PBEsol gives Cr diffusion along the (10-12)[1-210] symmetric tilt grain boundary in hcp Ru (remark: the same calculation in r2SCAN missed its lab check) a ΔE for moving the solute from its most stable bulk Ru site to the segregation site (negative = downhill) of -0.52 eV.